DFT results

Calculations on BaCa2Ti2H14 (I4/mmm) (at 300 K) with r2SCAN meta-GGA yield a frequency ω at which the normalized cumulative κL reaches 50% of 64 1/cm and a frequency ω at which the normalized cumulative κL reaches 90% of 177 1/cm. With r2SCAN+rVV10, we obtain for MgP2Sr2 (Cmc21, orthorhombic) a 1D u_rms(Sr) at 298 K of 0.100 Å, a 1D u_rms(Mg) at 298 K of 0.098 Å and a 1D u_rms(P) at 298 K of 0.093 Å. Calculations on CdMgTe2 (Pmn21, orthorhombic) with r2SCAN+rVV10 yield a 1D u_rms(Mg) at 0 K of 0.064 Å, a 1D u_rms(Cd) at 0 K of 0.049 Å and a 1D u_rms(Te) at 0 K of 0.044 Å. Calculations on free holes in Ba2BiO6Ta (C2/m, monoclinic) with HSE06 with spin–orbit coupling yield a Seebeck coefficient at room temperature and a carrier concentration of 1e+18 cm⁻³ of 479 uV/K, a Seebeck coefficient at room temperature and a carrier concentration of 1e+19 cm⁻³ of 287 uV/K, a Seebeck coefficient at room temperature and a carrier concentration of 1e+20 cm⁻³ of 125 uV/K and a Seebeck coefficient at room temperature and a carrier concentration of 1e+21 cm⁻³ of 40 uV/K. Calculations on laurionite-type lead hydroxide bromide with r2SCAN meta-GGA (remark: without LO-TO splitting) yield a top zone-centre optical mode of 3736 1/cm. With r2SCAN+rVV10, we obtain for Ag2CdSnTe4 (I-42m, tetragonal) (temp. 300 K) a frequency ω at which the normalized cumulative κL reaches 50% of 21 1/cm and a frequency ω at which the normalized cumulative κL reaches 90% of 73 1/cm. With r2SCAN+rVV10, we obtain for Ga2S2Se2Sr (Cccm, orthorhombic) a Sr phonon band center of 102 1/cm, a Ga phonon band center of 182 1/cm, a Se phonon band center of 148 1/cm and a S phonon band center of 243 1/cm. With r2SCAN with spin–orbit coupling, we obtain for n-type conduction in C6H6KNaO7 (P-1, triclinic) (remark: The electrons are so heavy that they may hop rather than move in bands, which the calculation assumes) a Seebeck coefficient at 600 K and a carrier concentration of 1e+18 cm⁻³ of -759 uV/K, a Seebeck coefficient at 600 K and a carrier concentration of 1e+19 cm⁻³ of -561 uV/K, a Seebeck coefficient at 600 K and a carrier concentration of 1e+20 cm⁻³ of -362 uV/K and a Seebeck coefficient at 600 K and a carrier concentration of 1e+21 cm⁻³ of -164 uV/K.